DFT results

1. amorphous HfO2 with 6.7 F per nm², inhibitor layer of butanethiol (bound by BuSH + F* → C4H9S* + HF), 1.19 nm² cell: optB88-vdW//r2SCAN+rVV10 (remark: r2SCAN+rVV10 missed its lab check on layers' densities and losses; one patch of a glass that a learned potential made; sensitive to the site; the full layer is unfavourable at 200 °C and 100 Pa; the slab has a lower form; this layer may not form) reaction energy per added molecule (from 3.3 to 4.2 per nm²) 0.56 eV, reaction energy per added molecule (from 4.2 to 5 per nm²) 1.16 eV
2. gas-phase dissociation Se(SiMe3) → Se + SiMe3: B2GP-PLYP-D3(BJ)//ωB97X-D3(BJ) (remark: not checked against measurements) bond dissociation energy at 0 K 3.42 eV
3. Cu2O [Pn-3m], Pt on Cu's site: DFT-HSE06 highest stable charge 1 e, lowest stable charge -1 e
4. aqueous conversion of [Cu(C2H2N3)(H2O)5]⁺ (octahedral, doublet, ligand bound by 1 ring N) to [Cu(C2H3N3)(OH)(H2O)2]⁺ (square planar, doublet, ligand bound by 1 ring N, protonated at ring N), balanced by liquid water; ligand, in any protonation state: 1,2,4-triazole: PBE0-D3(BJ)/SMD//B3LYP-D4 with no outer waters (remark: not checked against measurements) standard Gibbs energy change at 25 °C 2.4 kJ/mol
5. cyclo[CH2CH2CH2CH2CHCH]* on Ru(0001): detailed balance with unit sticking on optB88-vdW//rev-vdW-DF2 (remark: the same calculation in rev-vdW-DF2 missed its lab check on binding energies) log10 of the desorption rate constant in s⁻¹ (200 °C) 2.6, log10 of the desorption rate constant in s⁻¹ (300 °C) 5.1, log10 of the desorption rate constant in s⁻¹ (400 °C) 6.9
6. amorphous InGaZnO4, O atom (bonded to 3 In; 2.83 Å from the defect) at an O vacancy (charge 0; the missing O was bonded to 2 In and 1 Ga; nearest metals Ga at 1.7 Å, In at 1.9 Å, In at 2.7 Å, In at 3.5 Å and In at 3.6 Å): DFT-r2SCAN (remark: not checked against measurements; a learned potential made the glass; with the core hole its sign may differ) initial-state O 1s binding-energy shift (relative to its element's mean in the defect-free film) -0.29 eV, initial-state O 1s binding-energy shift (relative to the same atom without the defect) 0.23 eV
7. adsorbed AlH(CH3)2 on Al/Ni-terminated NiAl(110): rev-vdW-DF2 (remark: this method missed its lab check) adsorption energy (negative if bound) -1.78 eV, formation energy (against Al(s), CH4(g) and H2(g)) 0.01 eV
8. gas-phase reaction SbH2(SMe) → SbH2 + SMe: a collision-limit estimate on PBE0-D3(BJ) (remark: not checked against measurements) log10 of an upper bound on the high-pressure rate constant in s⁻¹ (200 °C) -7.7, log10 of an upper bound on the high-pressure rate constant in s⁻¹ (300 °C) -3.3, log10 of an upper bound on the high-pressure rate constant in s⁻¹ (400 °C) -0.2
9. hexagonal BaAlGe [P-6m2, #187], at the r2SCAN equilibrium geometry: DFT-PBEsol (remark: the lattice has imaginary phonons at 295 K in one or more functionals) product ρλ of resistivity and mean free path (constant mean free path, along a) 17.0 ×10⁻¹⁶ Ω m², product ρλ of resistivity and mean free path (constant mean free path, along c) 37.3 ×10⁻¹⁶ Ω m², product ρλ of resistivity and mean free path (constant mean free path, from the conductivity's mean over directions) 20.8 ×10⁻¹⁶ Ω m²
10. OH adsorbed on α-cristobalite SiO2(101) with 2.4 OSiMe3 and 2.4 OH per nm², coverage 0.61 per nm², intact: r2SCAN+rVV10 (remark: one of several forms of this termination; at best metastable, as a reacted form is lower in r2SCAN+rVV10) deformation energy of the surface 0.09 eV, deformation energy of the adsorbate 0.00 eV, interaction energy of the deformed adsorbate and surface -0.77 eV, nonlocal dispersion term of the adsorption energy -0.13 eV, zero-point energy change on adsorption 0.09 eV, highest harmonic wavenumber of the adsorbate 3498 cm-1
11. TMGa/Al(111) (clean surface), non-dissociative adsorption, θ = 0.91 nm⁻²: r2SCAN+rVV10 (remark: at best metastable, as a reacted form is lower in r2SCAN+rVV10) work function change on adsorption 0.02 eV
12. diamond (C), substitutional N atom, charge 0, spin 1/2, about C3v symmetry, nucleus: C with 3 C at 1.48 Å, with the most spin: DFT-HSE06 principal ¹³C hyperfine value (smallest in size) 128 MHz, principal ¹³C hyperfine value (middle in size) 128 MHz, principal ¹³C hyperfine value (largest in size) 334 MHz, core-polarization part of the isotropic ¹³C hyperfine coupling -82.0 MHz
13. Cu(111) (clean surface), inhibitor layer of HCOOH (bound by HCOOH → CHO2* + ½ H2), simulation cell cross-section 1.48 nm²: RPBE//r2SCAN+rVV10 (remark: r2SCAN+rVV10 missed its lab check on layers' densities and losses) reaction energy per added molecule (from 0 to 0.7 per nm²) 0.13 eV, reaction energy per added molecule (from 0.7 to 1.3 per nm²) 0.18 eV, reaction energy per added molecule (from 1.3 to 2 per nm²) 0.22 eV, reaction energy per added molecule (from 2 to 2.7 per nm²) 0.23 eV, reaction energy per added molecule (from 2.7 to 4 per nm²) 0.27 eV, reaction energy per added molecule (from 4 to 4.7 per nm²) 0.07 eV
14. gaseous MoBr(CO)2, name: bromodicarbonylmolybdenum: B2GP-PLYP-D3(BJ)//ωB97X-D3(BJ) (remark: not checked against measurements) anion vertical detachment energy 3.11 eV
15. the gas-phase reaction Ru(OAc)2 → Ru(OAc) + OAc: PBE0-D3(BJ) Ru-O distance to the leaving ligand in the reactant 2.070 Å, total Wiberg-Mayer bond order to the leaving ligand 0.83, Bader charge on the leaving ligand in the reactant -0.59 e, electronic dissociation energy to unrelaxed fragments 473 kJ/mol
16. Be-alloyed rock-salt MgO containing 2 Be in place of Mg per 16 formula units, (111) thin film with +1% in-plane biaxial strain, single quasirandom configuration, P1 space group: DFT (LDA) (remark: not checked against measurements) strain energy relative to the stress-free cell 3.9 meV per formula unit, mean in-plane stress (positive if tensile) 3.5 GPa
17. rutile TiO2, Mo in an interstitial position: DFT-r2SCAN (remark: the guest may have taken a host atom's site; this charge state isn't settled) distance from the Mo atom to its nearest neighbour, O (charge +5) 1.79 Å
18. single Ti atom on freestanding pristine graphene: RPBE on r2SCAN+rVV10 geometries (remark: not checked against measurements; assumes that the spin changes freely) barrier to pass through the sheet from where it lands 6.07 eV
19. reaction Ti(N(CH3)2)2Cl2(g) + Al(CH3)3(g) + 3/2 H2(g) → TiAl(s) + 2 CH3NCH2(g) + 3 CH4(g) + 2 HCl(g): ωB97M(2) with measured sublimation enthalpies and rev-vdW-DF2's formation energy of the solid (remark: the same calculation in ωB97M-V missed its lab check) reaction enthalpy at 298 K 2.94 eV
20. the gas-phase dissociative ionization e⁻ + HiPr-amd → iPr-amd⁺ (rearranged) + H + 2 e⁻, parent molecule: N,N'-diisopropylacetamidine: ωB97M-V//ωB97X-D3(BJ) thermochemical threshold energy at 0 K 9.58 eV
21. wurtzite ZnO [P63mc], vacancy of Zn, charge -1, spin 1/2, about Cs symmetry, nucleus: Zn with 4 O at 1.96 to 1.99 Å, 3.55 Å from the atom with the most spin, mean of 2 alike: DFT-HSE06 quadrupole coupling eQVzz/h of ⁶⁷Zn 3.64 MHz, field-gradient asymmetry η 0.38, net spin on the atom (in its Voronoi cell) -0.001 electrons
22. aqueous [Ce(HO2)(H2O)7]³⁺ ion, distorted capped square antiprismatic, singlet, ligand bound by 1 O and 1 OH, protonated at coordinated O; ligand, in any protonation state: peroxide: ωB97M-V/SMD//B3LYP-D4 with no outer waters Wiberg bond order from Ce to the ligand's O 1.06, Wiberg bond order from Ce to the ligand's OH 0.38, lowest Wiberg bond order from Ce to water 0.36, highest Wiberg bond order from Ce to water 0.41
23. NH2 dissociation to NH + H on Mo(110) with 12.5 preadsorbed NH per nm², cell cross-section 1.12 nm^2: optB88-vdW//rev-vdW-DF2 (remark: the same calculation in rev-vdW-DF2 missed its lab check on clean surfaces' barriers; the layer rearranges into a higher form than its reference, and a lower one may exist; the barrier may be too high, as the path starts above the reactants' lowest state) reverse activation barrier from the separately adsorbed products 1.43 eV
24. hexagonal TaB2, monocrystalline, zero surface specularity, mean over crystallographic orientations: r2SCAN with spin–orbit coupling + a Boltzmann size-effect model (remark: not checked against measurements; its bulk resistivity comes from a calculation that missed its lab check; the phonons aren't converged) thin-film resistivity at 295 K (5 nm thick) 18.9 μΩ cm, thin-film resistivity at 295 K (10 nm thick) 15.7 μΩ cm, thin-film resistivity at 295 K (20 nm thick) 14.2 μΩ cm, thin-film resistivity at 295 K (50 nm thick) 13.3 μΩ cm
25. the reaction cyclo[CH(SiI)CHCHCHCH]* → cyclo[CH(Si)CHCHCHCH]* + I* on Si-terminated tetragonal MoSi2(112): optB88-vdW//rev-vdW-DF2 (remark: not checked against measurements) reaction energy (each species adsorbed separately) 0.01 eV
26. the gas-phase reaction W(OMe)6 + NH3 → W(NH2)(OMe)5 + MeOH: r2SCAN-D4//PBE0-D3(BJ) (remark: not checked against measurements; the barrier from the reactants' complex may be much higher) activation enthalpy at 298 K (one step, from separated reactants) 79.4 kJ/mol
27. amorphous mixed oxide of indium, gallium and zinc in the atomic proportions 2:1:1, O atom (bonded to 3 In; 3.83 Å from the defect) at interstitial H (charge -1; as a hydroxyl; nearest metals In at 2.5 Å, In at 2.7 Å, Zn at 2.7 Å, In at 2.8 Å and Ga at 3.0 Å): DFT-r2SCAN (remark: such values missed their lab check; a learned potential made the glass; metals trap two of the electrons, and in HSE06 such forms are almost never as stable as charge +1; includes a lasting rearrangement of the glass) quadrupole coupling C_Q of ¹⁷O 4.88 MHz, field-gradient asymmetry η 0.63
28. an O vacancy with added 2 H near the interface of amorphous Al2O3 on amorphous SiO2, 2.1 Å into the amorphous Al2O3 from interface 1: HISS (remark: one site in one model; an unsure charge correction; a lower structure may be missing; the passivant doesn't stay bonded at the defect; not checked against measurements) binding energy (positive if bound) relative to 2 free H atoms (Fermi level at the VBM of amorphous Al2O3) 9.71 eV
29. Si(100)-(2×1), with one Cl on each dimer atom, etch step (*Si)2(*SiCl)GeCl + HCl(g) → (*Si)2GeCl2 + *SiHCl (HCl breaking the Ge-Si dimer bond; Ge in place of the reacting Si atom), 1.18 nm² cell: r2SCAN+rVV10 (remark: not checked against measurements) adsorption energy before reaction (negative if bound) -0.18 eV, reaction energy (from the separated reactants to the product) 0.27 eV
30. gaseous VCl3I⁺, singlet, cation of: trichloroiodovanadium: PBE0-D3(BJ)//ωB97X-D3(BJ) electronic energy of the triplet relative to the singlet 0.78 eV
31. gas-phase bond cleavage in IrF3(NH2)⁻ yielding IrF2(NH2) + F⁻: ωB97M-V//ωB97X-D3(BJ) (remark: not checked against measurements) dissociation energy at 0 K 3.70 eV
32. PF* dissociation into F* + P* over Si-terminated IrSi(011) (axis order b < a < c): harmonic transition-state theory on RPBE//rev-vdW-DF2 log10 of the forward rate constant in s⁻¹ (200 °C) 10.0, log10 of the forward rate constant in s⁻¹ (300 °C) 10.5, log10 of the forward rate constant in s⁻¹ (400 °C) 10.8, log10 of the backward rate constant in s⁻¹ (300 °C, per site at unit coverages) 2.5